crystal	space group	system	functional	remark	calculated band gap [eV]	expt.
TeSe2	C2	-0.75% biaxial strain in the (010) plane	HSE06+D3(BJ)	-	1.24	-
Cu₃TaS₂Te₂	Cmm2	+3% [010] uniaxial strain	LDA	-	1.14	-
SnSi2CGe2	I-4m2	-	HSE06	-	0.00	-
GeSi₆C	P3m1	-	HSE12s	-	0.00	-
GaAlNP	P3m1	+4.5% strain along [0001], no Poisson relaxation	HSE06	-	0.00	-
AgNa₂BiBr₆	R3	cell parameters taken from KNa₂BiBr₆	PBEsol	-	1.95	-
Hf₃S₂SeTe₃	R3	-3% (0001) biaxial strain, out-of-plane dimension fixed	HSE06+D3(BJ)	-	0.00	-
Ti4NbWAl6	C2/m	-	MS-PBEl	-	0.00	-
TaVSn₂	I4mm	1 GPa	HISS	-	0.00	-
Lu₂RuNi₃	R3̄m	-	r2SCAN+rVV10	-	0.00	-
ReNbB₂	Amm2	-	HSE06	-	0.00	-
PtPdTe₃Se	Cm	-	optB88-vdW	-	0.00	-
Ba₂Ir₂AgRhB₄	C222	-	PBEsol	-	0.00	-
Ga4AlPAs4	R3m	-	HSE06	-	1.57	-
YN	P63/mmc	-	LAK	-	1.33	YN (Fm-3m): band gap 1.5 eV
Cr₂Ge₂STe₃	R3m	-	r2SCAN	-	0.00	-
BaAu₂P₄	Fddd	+2% isotropic strain within the (010) plane	LDA	doubtful: the gap is so narrow that the bands may be crossed or inverted	0.09	-
rhombohedral indium monoselenide	-	applied [11̄00]–[112̄0] shear of +3.38%	evGW@r2SCAN	-	1.52	unstrained InSe (γ, R3m): band gap 1.29 eV
W4S5Se3	P3m1	at 1.5 GPa	HSE06+D3(BJ)	-	1.02	-
rubidium hexafluorotantalate	Fm3̄m	+2% strain along [001], no Poisson relaxation	WC	-	6.57	-
SrCoO6Br	P312	-	DD-RSH-CAM	-	4.69	-
NbNi₄Ga	C2/m	-2% isotropic strain within the (010) plane	r2SCAN-L	-	0.00	-
MgSiO3	Cmcm	on the lattice of MgGeO3	HSE06	-	5.53	unstrained MgSiO3 (enstatite, Pbca): band gap 8.8 eV (300 K, normal-incidence specular reflectance)
BaAgSb	I41md	-	HSE06	-	0.67	-